Simulation summary

With r2SCAN, we obtain for VMnAl in I4mm a mean spins with what they induce (V) of 2.15 μB and a mean spins with what they induce (Mn) of 2.74 μB.

With r2SCAN, we obtain for Ba₂SrBN₃ in P4/mmm a mean Bader charge (Ba) of 1.35 e, a mean Bader charge (Sr) of 1.50 e, a mean Bader charge (B) of 2.05 e and a mean Bader charge (N) of -2.08 e.